Simulation summary

compound & space group & system & functional & lattice contribution to the thermal conductivity parallel to a [W m⁻¹ K⁻¹] & κph ∥ b [W m⁻¹ K⁻¹] & c-axis phonon thermal conductivity kph [W m⁻¹ K⁻¹] \\
\hline
monoclinic Sc₂(SeO₃)(SeO₄)(TeO₃) & P2₁/c & temperature: 300 K & r2SCAN meta-GGA & 1.3 & 1.1 & 0.89 \\